Calculated properties

r²SCAN predicts that O interstitial at the Σ5 (210)[001] symmetric tilt grain boundary in CsCl-type NiAl (solute at its minimum-energy site, area per solute 0.73 nm²) has a smallest O-Al spacing around the O solute of 1.87 Å, a smallest O-Ni spacing around the O solute of 2.47 Å, a Bader charge on the O solute atom of -1.87 e and a V_Voronoi of the O solute of 9.6 Å³. r²SCAN gives interstitial O at the Al3Sc(111)/Ru(0001) coincidence interface (most favourable solute site, one atom per 0.87 nm² of interface, 3:13 surface-cell matching, twisted by 16.1°, Ru lattice strained 2.7% and 2.7%) (remark: an idealized interface, with no sites tried inside the Ru) a smallest O-Al spacing around the O solute of 1.82 Å, a smallest O-Sc spacing around the O solute of 2.11 Å and a V_Voronoi of the O solute of 10.5 Å³. r²SCAN predicts that interstitial O at the Σ3 (112)[1-10] symmetric tilt grain boundary in CsCl-type RhAl (most stable site, one solute atom per 0.87 nm²) has a smallest O-Al spacing around the O solute of 1.80 Å, a smallest O-Rh spacing around the O solute of 2.21 Å, a Bader charge on the O solute atom of -1.71 e and a V_Voronoi of the O solute of 9.3 Å³. r²SCAN gives interstitial O at the (101)[010] symmetric tilt grain boundary in θ-CuAl2 (most stable site, one solute atom per 0.92 nm²) (remark: a lower structure of the clean boundary exists) a smallest O-Al spacing around the O solute of 1.84 Å, a Bader charge on the O solute atom of -1.88 e and a V_Voronoi of the O solute of 11.0 Å³. r²SCAN gives interstitial O at the coincidence interface of Al-terminated θ-CuAl2(001) with TiN(001) (site of lowest segregation energy, one solute atom per 0.72 nm², near-coincidence match of 1:4 surface cells, in-plane rotation 0°, misfit accommodated by straining TiN 0.3% and 0.3%) (remark: an idealized interface, with no sites tried inside the TiN) a smallest O-Al spacing around the O solute of 1.89 Å, a smallest O-Ti spacing around the O solute of 2.02 Å, a Bader charge on the O solute atom of -1.75 e and a V_Voronoi of the O solute of 10.4 Å³. r²SCAN predicts that O interstitial at the Σ5 (210)[001] symmetric tilt grain boundary in CsCl-type RuAl (solute at its minimum-energy site, area per solute 1.19 nm²) has a smallest O-Al spacing around the O solute of 1.77 Å, a smallest O-Ru spacing around the O solute of 2.19 Å and a V_Voronoi of the O solute of 10.0 Å³.